DFT results

CoNiGeSi (space group P21)
functional: r²SCAN+rVV10
calculated band gap: 0.00 eV

α-LiGaO2, under uniaxial strain of +2.4% in the [11-20] direction, other dimensions fixed
functional: PBEsol
mean distance to the nearest neighbour: 2.035 Å
shortest distance from O to its first shell of neighbours: 1.998 Å
longest distance from O to its first shell of neighbours: 2.167 Å